Simulation summary

Q: What does r²SCAN give for PaS₄U (space group No. 141)?
A: The computed band gap with spin-orbit coupling is 0.00 eV.

Q: What does r²SCAN give for Pt₂ScY (space group No. 38)?
A: The computed band gap with spin-orbit coupling is 0.00 eV.

Q: What does r²SCAN give for Zr4MnIr3 (space group I4/mmm)?
A: The computed band gap with spin-orbit coupling is 0.00 eV.

Task: estimate the r²SCAN result for Al₄CaIr₂Rh (space group No. 166).
Answer: computed band gap with spin-orbit coupling 0.00 eV